BiLuO2 in R-3m, No. 166 by r2SCAN → modulus of rigidity (G) 45.0 GPa, Young's modulus 120 GPa, negative ratio of transverse to axial strain 0.33, mass density 9.86 g/cc, bulk modulus B 121 GPa, universal elastic anisotropy (AU) 2.4
C10H10Br4MnN2 in C2/c, No. 15 by r2SCAN+rVV10 → modulus of rigidity (G) 8.6 GPa, Young's modulus 23.0 GPa, negative ratio of transverse to axial strain 0.34, mass density 2.67 g/cc, bulk modulus B 21.9 GPa, universal elastic anisotropy (AU) 4.3
Pt4Sc3 in R-3, No. 148 by r2SCAN → modulus of rigidity (G) 32.1 GPa, Young's modulus 89.8 GPa, negative ratio of transverse to axial strain 0.40, mass density 12.4 g/cc, bulk modulus B 145 GPa, universal elastic anisotropy (AU) 0.68
Ag3BaAs2 in C2/m, No. 12 by r2SCAN → modulus of rigidity (G) 24.8 GPa, Young's modulus 65.7 GPa, negative ratio of transverse to axial strain 0.33, mass density 7.44 g/cc, bulk modulus B 62.6 GPa, universal elastic anisotropy (AU) 0.38
Mn2Si4O11 in P-1 by r2SCAN+U → modulus of rigidity (G) 51.5 GPa, Young's modulus 129 GPa, negative ratio of transverse to axial strain 0.25, mass density 3.37 g/cc, bulk modulus B 80.5 GPa, universal elastic anisotropy (AU) 1.2
NbOF3 in Cmcm by r2SCAN+rVV10 → modulus of rigidity (G) 51.3 GPa, Young's modulus 125 GPa, negative ratio of transverse to axial strain 0.21, mass density 4.30 g/cc, bulk modulus B 40.6 GPa, universal elastic anisotropy (AU) 6.4
Nb2Co3Rh3 in Pmmm by r2SCAN → modulus of rigidity (G) 106 GPa, Young's modulus 274 GPa, negative ratio of transverse to axial strain 0.29, mass density 10.4 g/cc, bulk modulus B 216 GPa, universal elastic anisotropy (AU) 1.3
Ba5Pt2In in I4/mcm by r2SCAN → modulus of rigidity (G) 10.3 GPa, Young's modulus 27.4 GPa, negative ratio of transverse to axial strain 0.33, mass density 6.58 g/cc, bulk modulus B 26.6 GPa, universal elastic anisotropy (AU) 0.51